Simulation summary

Calculations on Ru at the Σ5 (001) twist grain boundary in fcc Ir (substituting on the most open Ir site, one solute atom per 0.74 nm²) with r2SCAN (remark: this method missed its lab check) yield a segregation energy from a substitutional site in bulk Ir (negative if bound) of 0.20 eV.